First-principles data

crystal, symmetry, system, theory, result
ordered PbSe0.4Te0.6, No. 12, +0.5% isotropic strain within the (001) plane, DFT (PBEsol), volume 31.7 Å^3/atom
nickel zirconium fluoride (NiZrF6), No. 225, -, B3LYP, maximum local spin moment 1.805 μ_B